First-principles data

| Compound | Symmetry | System | Theory | Result |
|---|---|---|---|---|
| AgInSTe | I2_12_12_1 | under uniaxial strain of -2.25% in the [010] direction | PET-MAD-S 1.6 (machine-learned potential) | energy relative to the unstrained cell 1.101 meV/atom; uniaxial stress, positive in tension -0.510 GPa |
| phenacite-type Ge3N4 | - | +2% biaxial strain parallel to (0001), zero out-of-plane strain | PET-OMat-S (machine-learned potential) | energy relative to the unstrained cell 12.80 meV/atom; mean in-plane stress, positive in tension 7.743 GPa |
| Cu2O | Pn-3m | under uniaxial strain of +3% in the [111] direction | PET-MAD-S 1.6 (machine-learned potential) | energy relative to the unstrained cell 0.786 meV/atom; uniaxial stress, positive in tension 0.600 GPa |
| α-Bi2SeO5 | Aem2 | +1.6% biaxial strain in the (001) plane, other dimensions held | PBE+D3(BJ) | energy relative to the unstrained cell 2.284 meV/atom; mean in-plane stress, positive in tension 1.334 GPa |
| ordered In0.5Al0.5N | P3m1 | under uniaxial strain of +2.25% in the [1-100] direction | PET-OMat-S (machine-learned potential) | energy relative to the unstrained cell 4.388 meV/atom; uniaxial stress, positive in tension 4.715 GPa |
| ordered In0.5Ga0.5Te | P-6m2 | +1.6% isotropic strain within the (0001) plane | PBE+D3(BJ) | energy relative to the unstrained cell 3.299 meV/atom; mean in-plane stress, positive in tension 1.076 GPa |
| Cd2PI | R3m | +0.75% isotropic strain within the (0001) plane | PET-OMat-S+D3(BJ) (machine-learned potential) | energy relative to the unstrained cell 1.045 meV/atom; mean in-plane stress, positive in tension 0.687 GPa |
| Cu2In2S3Se | C2 | -0.5% uniaxial strain along [010] | r2SCAN meta-GGA | energy relative to the unstrained cell 0.074 meV/atom; uniaxial stress, positive in tension -0.217 GPa |
| zeta′-Au5Sn | - | under uniaxial strain of -3% in the [1-100] direction | PET-OMat-S (machine-learned potential) | energy relative to the unstrained cell 1.806 meV/atom; uniaxial stress, positive in tension -1.195 GPa |
| L12 AuCu3 | Pm-3m | -0.8% biaxial strain in the (001) plane | EAM (force field) | energy relative to the unstrained cell 0.875 meV/atom; mean in-plane stress, positive in tension -1.381 GPa |
| Cs2Ge2Cl3Br3 | Cm | [001], [010] shear strain component = +0.75% | PET-OMAD-S (machine-learned potential) | energy relative to the unstrained cell 0.017 meV/atom; shear stress 0.037 GPa |
| hexagonal Mg2Ni | - | +1.5% isotropic strain within the (10-10) plane | MACE-MPA-0 (machine-learned potential) | energy relative to the unstrained cell 2.822 meV/atom; mean in-plane stress, positive in tension 1.708 GPa |
| zincblende AlAs | F-43m | under uniaxial strain of -1% in the [111] direction | MACE-MPA-0 (machine-learned potential) | energy relative to the unstrained cell 0.898 meV/atom; uniaxial stress, positive in tension -1.227 GPa |
| TaNbP2 | Imm2 | +1% uniaxial strain along [010] | DFT (PBEsol) | energy relative to the unstrained cell 1.271 meV/atom; uniaxial stress, positive in tension 2.740 GPa |
| In2AlSb2As | P3m1 | +1.2% biaxial strain in the (0001) plane | PET-MAD-S 1.6 (machine-learned potential) | energy relative to the unstrained cell 2.779 meV/atom; mean in-plane stress, positive in tension 1.185 GPa |
| LiCr2InF8 | I422 | +1.2% isotropic strain within the (001) plane | CHGNet 0.3.0 (machine-learned potential) | energy relative to the unstrained cell 1.151 meV/atom; mean in-plane stress, positive in tension 1.110 GPa |
| InGa3PAs3 | Pm | under uniaxial strain of -2.25% in the [010] direction | MACE-MPA-0+D3(BJ) (machine-learned potential) | energy relative to the unstrained cell 3.254 meV/atom; uniaxial stress, positive in tension -1.981 GPa |
| Al3GaO6 | Cm | -4.5% biaxial strain in the (010) plane, other dimensions held | DFT (PBEsol) | energy relative to the unstrained cell 61.56 meV/atom; mean in-plane stress, positive in tension -24.48 GPa |
| YInN2 | C2/m | ε = +2% along [100], all other strain components zero | DFT (PBEsol) | energy relative to the unstrained cell 4.984 meV/atom; uniaxial stress, positive in tension 6.029 GPa |
| TiNb2N3 | C2/m | -3.6% isotropic strain within the (001) plane | PET-OMat-S (machine-learned potential) | energy relative to the unstrained cell 30.63 meV/atom; mean in-plane stress, positive in tension -13.17 GPa |
| VW3CN3 | P3m1 | [11-20], [1-100] shear strain component = +2.25% | PET-MAD-S 1.6 (machine-learned potential) | energy relative to the unstrained cell 2.386 meV/atom; shear stress 3.677 GPa |
| In2CS | P3m1 | +1% biaxial strain in the (0001) plane | PBE+D3(BJ) | energy relative to the unstrained cell 2.233 meV/atom; mean in-plane stress, positive in tension 1.658 GPa |
| perovskite KZnF3 | - | under uniaxial strain of -1% in the [001] direction | PBE+D3 | energy relative to the unstrained cell 0.377 meV/atom; uniaxial stress, positive in tension -0.919 GPa |
| MoReS2Te2 | Imm2 | +2.4% isotropic strain within the (001) plane | r2SCAN meta-GGA | energy relative to the unstrained cell 5.645 meV/atom; mean in-plane stress, positive in tension 1.319 GPa |